Computed values

When an O atom (of a hydroxyl; neighbours In at 2.12 Å (which has 6 O), In at 2.13 Å (6 O); H at 0.963 Å; 0.96 Å from the defect) at interstitial H (charge +1; as a hydroxyl; nearest metals In at 2.6 Å, In at 2.7 Å, Ga at 3.0 Å, Ga at 3.0 Å and Zn at 3.4 Å) in amorphous InGaZnO$_4$ (1 eV broadening, energy scale calibrated to ZnO's measured peak) is calculated with LAK with a full core hole on r2SCAN geometries (remark: such values missed their lab check; a learned potential made the glass), the leading-edge position of the O K-edge XAS at σ$_{abs}$ = 0.25 Mb is 532.83 eV, the centroid energy of the O K-edge absorption spectrum between 528 and 548 eV is 539.49 eV, the O K-edge XANES peak energy (peak 1 of 3) is 534.5 eV, the O K-edge absorption peak energy (2nd of 3 peaks) is 539.4 eV and the energy of the 3rd of 3 peaks in the O K-edge XAS spectrum is 545.2 eV.